| compound | symmetry | system | theory | remark | result |
|---|---|---|---|---|---|
| free-standing wurtzite (P6_3mc) AlN(0001) slab with 3 cation layers | - | OH⁻/H⁺ adsorbed on the positive/negative polar surface, 3 of each per 2×2 supercell of area 33 Å² | PBEsol on r²SCAN+rVV10 geometries | not checked against measurements | surface energy (mean of both faces, relative to the crystal and free H2O at 0 K) -0.14 J/m2; total energy minus the energies of bulk wurtzite (B4, P63mc) and isolated H2O at 0 K -47.2 meV per cation |
| Nb | Im-3m | Si migration by the interstitial mechanism | r2SCAN meta-GGA | not checked against measurements; activation energies built on it missed their lab check | 3D migration barrier 0.28 eV |
| amorphous HfO2 with 6.7×10¹⁴ OH/cm² | - | reaction tBuCOOH → O2CtBu* + H* (by O-H scission; tBuCOOH = pivalic acid), A = 1.19 nm² per cell | r²SCAN+rVV10 | one patch of a glass that a learned potential made; other bonds change too | H–O bond length of the newly formed bond in the product 0.98 Å; O–Hf bond length of the newly formed bond in the product 2.41 Å |
| bare Cu(111) | - | I atom (in ISi; bonded to Si) of reacted SiI4 (split into ISi (on Cu) and 3 × I (on Cu)), coverage 1.14 per nm² | RPBE ΔSCF on r²SCAN+rVV10 geometries | not checked against measurements; other products may be lower; a charge-transfer final state, so the main line may lie higher | BE(I 3d5/2) + Φ(adsorbate-free surface) − BE(I 3d5/2, I bonded to Si in SiI4 gas) -2.17 eV |
| substitutional Fe on the Mo site in freestanding 2H-MoSe2 monolayer | - | - | dielectric-dependent range-separated hybrid r²SCAN | such values missed their lab check | (0/-) CTL above the VBM 1.47 eV; (0/-) CTL below the CBM 0.96 eV; vacuum-aligned ε(0/-1) -4.51 eV |
| BO* → B* + O* on the Si-terminated PtSi(011) surface (b < a < c setting) | - | - | RPBE//rev-vdW-DF2 | - | activation energy (E_a) relative to the adsorbed reactant state 2.45 eV |
| the aqueous cleavage of the Al-N bond of [Al(OH)3-NH2]⁻ (a cluster model of AlN in an alkali) by OH⁻ | - | 3 further explicit waters, etchant at 1 mol/L, hydrolysis | ωB97M-V/SMD//B3LYP-D4 | this method missed its lab check; continuum solvation is poor at so high a charge; includes the metal's uptake of water; the metal may hold too few waters | electronic energy of the pre-reaction complex with respect to the separated reactants -91.7 kJ mol⁻¹; electronic activation energy ΔE‡ for breaking the Al–N bond, referenced to infinitely separated reactants -81.2 kJ mol⁻¹; ΔE_el(separated reactants → product complex) -99.2 kJ mol⁻¹ |
| a-Si3N4 surface bearing 4.3 NH2 groups and 4.3 NH groups per nm² | - | reaction N-[C3H7Cl2Si]* + Hf(NMe2)4 → N-Hf(NMe2)3* + [C3H7Cl2Si]NMe2 (Hf(NMe2)4 = tetrakis(dimethylamido)hafnium) at a full inhibitor layer of trichloro(propyl)silane (bound by Si(nPr)Cl3 + H* → SiC3H7Cl2* + HCl; 2.6 per nm²), less one molecule per cell,, A = 1.16 nm² per cell | r²SCAN+rVV10 | not checked against measurements; a higher saddle may lie on the way; from a constrained structure, not a true saddle; its edge-sharing tetrahedra may be unusually reactive; one patch of a glass that a learned potential made; the slab has a lower form | transition-state level, with the zero of energy at the separated reactants 2.08 eV; surface reaction barrier starting from the adsorbed state 2.72 eV |
| IrH(PF3)4* dissociation to Ir(PF3)4* + H* on the IrAl(110) surface exposing both Al and Ir | - | - | RPBE//rev-vdW-DF2 | no saddle, as the path falls straight to the products; further bonds break past the saddle | barrier along the proposed path, relative to the gas-phase reactant 1.14 eV |
| tetragonal Al2Cu | I4/mcm | copper–aluminum divacancy | RPBE | the same calculation in r2SCAN missed its lab check on diffusion in compounds | activation energy for migration along [001] 0.46 eV; E_a of diffusion along [001], formation energy included, stoichiometric material at 300 °C 2.32 eV |
| gas-phase ion-pair formation e⁻ + Mo(NtBu)2Br → Mo(NtBu)Br⁻ + NtBu⁺ (rearranged) + e⁻ | - | - | B2GP-PLYP-D3(BJ)//ωB97X-D3(BJ) | not checked against measurements; spin-contaminated | thermodynamic energy threshold E_thr at 0 K 9.54 eV |
| In-Ga-Zn oxide (amorphous, 1:3:2 metal atomic ratio) | - | Zn atom (bonded to 4 O; 3.08 Å from the defect) at an O vacancy (charge +2; the missing O was bonded to 3 Ga; nearest metals Ga at 1.7 Å, Ga at 1.9 Å, Zn at 3.1 Å, Zn at 3.3 Å and Ga at 3.4 Å) | r2SCAN meta-GGA | not checked against measurements; a learned potential made the glass; includes a lasting rearrangement of the glass; without the cell's charged background, about 0.2 eV higher per unit of positive charge; with the core hole its sign may differ | Zn 1s XPS binding energy shift (initial-state approximation) referenced to the mean of all Zn sites in the defect-free film 0.03 eV; Zn 1s BE shift (initial state only, same atom, defective minus pristine) 0.22 eV |
| gas-phase dissociative ionization e⁻ + Mo(NtBu)Cl → Mo(NtBu)⁺ + Cl + 2 e⁻ | - | - | B2GP-PLYP-D3(BJ)//ωB97X-D3(BJ) | not checked against measurements; spin-contaminated | thermodynamic energy threshold E_thr at 0 K 11.06 eV |
| gas-phase ligand exchange between NiCl2 and BH3 to form NiHCl and BH2Cl | - | - | collision-limit rate theory on CCSD(T)//ωB97X-D3(BJ) | not checked against measurements; no saddle was found, and the real rate may be far lower; a large T1 diagnostic; the pair may be trapped as a complex | log10 of the upper-bound bimolecular rate constant in cm³/(molecule·s) at 100 °C (high-pressure limit) -14.9; log10 of the upper-bound bimolecular rate constant in cm³/(molecule·s) at 200 °C (high-pressure limit) -13.3; log10 of the upper-bound bimolecular rate constant in cm³/(molecule·s) at 300 °C (high-pressure limit) -12.2; log10 of the upper-bound bimolecular rate constant in cm³/(molecule·s) at 400 °C (high-pressure limit) -11.5 |
| α-cristobalite SiO2(101) with 4.9 single silanols per nm² | - | surface O atom (bonded to Si; accepting an H bond from N, accepting 2 H bonds from O; level with the adsorbate-free surface's top heavy atom) beside reacted HNEt2 (turned into C4H12N (with H from the slab, with no bond to the surface)), coverage 0.61 per nm² | r²SCAN ΔSCF on r²SCAN+rVV10 geometries | its lab check passed, but had no case like this; other products may be lower | E_B(O 1s) (adsorbate-free surface E_vac = 0, calibrated to one experimental line) 535.74 eV; ΔE_B(O 1s) relative to the substrate line -2.24 eV; ΔBE_initial(O 1s) vs. substrate peak -1.68 eV; final-state contribution to the O 1s core-level shift relative to the substrate peak -0.56 eV |
| monoclinic Ga2O3 | C2/m | decohesion between adjacent (-111) planes, β-Ga2O3 type, a > c > b, monoclinic angle 104°, cut across a 0.30 Å interlayer spacing, O termination on both faces | r2SCAN meta-GGA | - | bonds cut per unit area of the cleavage plane 15.2 per nm²; P-wave modulus perpendicular to the plane 291 GPa |
| Rh(111) with 4.0 Cl per nm² on its terrace | - | etch step *RhCl2 + *Cl → RhCl3(g) (the Rh is an adatom, and takes Cl from the terrace), 0.99 nm² cell | rev-vdW-DF2//r²SCAN+rVV10 | not checked against measurements; a higher saddle may lie on the way; its electronic state is in doubt; r2SCAN+rVV10's magnetism here may be an artefact | barrier height 0.25 eV; activation energy of the reverse reaction, measured from the adsorbed products 0.05 eV |
| single Cu atom adsorbed on a free-standing 1H-MoS2 monolayer containing one substitutional Nb at one Mo site | - | transition state for permeation through the layer | r²SCAN+rVV10 | - | closest Cu–S distance 2.42 Å; deformation energy of the sheet 2.76 eV |
| indium zinc oxide (amorphous, 1 In per 3 Zn) | - | O atom (bonded to 1 In and 4 Zn at 1.99 to 2.44 Å), no defects, quench #4 | LAK on r²SCAN geometries | such values missed their lab check; a learned potential made the glass | C_Q(¹⁷O) 2.65 MHz |
| low-density a-InGaZnO4 (ρ = 5.53 g/cm³) | - | In atom (bonded to 5 O; 2.80 Å from the defect) at interstitial H (charge -1; as a hydroxyl; nearest metals Zn at 2.6 Å, In at 2.8 Å, Ga at 2.9 Å, Ga at 2.9 Å and In at 3.1 Å) | r2SCAN meta-GGA | such values missed their lab check, which had only other elements; a learned potential made the glass; it may ionize in a larger cell; metals trap two of the electrons, and in HSE06 such forms are almost never as stable as charge +1 | ¹¹⁵In NQCC (C_Q) 220 MHz; η_Q 0.89 |
| amorphous In-Ga oxide (In:Ga = 1:5) | - | Ga atom (neighbours O at 1.83, 1.83, 1.90 and 1.93 Å; nearest metal Ga at 2.82 Å; 3.17 Å from the defect) at interstitial H (charge +1; as a hydroxyl; nearest metals Ga at 2.5 Å, Ga at 2.5 Å, Ga at 2.7 Å, Ga at 2.8 Å and Ga at 3.1 Å) | r2SCAN meta-GGA | not checked against measurements; a learned potential made the glass; without the cell's charged background, about 0.2 eV higher per unit of positive charge; with the core hole its sign may differ | Ga 1s XPS binding energy shift (initial-state approximation) referenced to the mean of all Ga sites in the defect-free film 0.45 eV; Ga 1s BE shift (initial state only, same atom, defective minus pristine) 0.51 eV |
| single hydrogen atom at an oxygen vacancy site in amorphous In-Ga-Zn oxide, cation ratio In:Ga:Zn = 2:1:3 | - | q = +1, H–Zn = 1.59 and 1.84 Å, nearest O at 2.75 Å from H | r2SCAN meta-GGA | a learned potential made the glass; this method's wavenumbers just missed their lab check | highest H vibrational frequency in the harmonic approximation 1644 1/cm; q_Bader(H) -0.41 e |
| In-Ga-Zn oxide (amorphous, 10:1:1 metal atomic ratio) | - | Ga atom (bonded to 5 O; 3.34 Å from the defect) at interstitial H (charge -1; as H on metal; nearest metals In at 1.8 Å, In at 1.9 Å, Ga at 3.1 Å, Ga at 3.3 Å and In at 3.3 Å) | LAK on r²SCAN geometries | such values missed their lab check; a learned potential made the glass; usually not the lowest form at this charge; includes a lasting rearrangement of the glass | ⁷¹Ga quadrupole coupling C_Q (eQV_zz/h) 21.3 MHz |
| reaction C2H2* → 2 CH* on Si-terminated MnP-type RhSi(011) (axes b < a < c) | - | - | harmonic transition-state theory on RPBE//rev-vdW-DF2 | - | 200 °C forward rate constant, log10(k/s⁻¹) -13.7; 300 °C forward rate constant, log10(k/s⁻¹) -9.0; 400 °C forward rate constant, log10(k/s⁻¹) -5.7; log10(k_rev/s⁻¹) at 300 °C, per site at unit coverages 4.2; log10 of the reactive uptake coefficient per gas-surface collision at T = 300 °C -12.7 |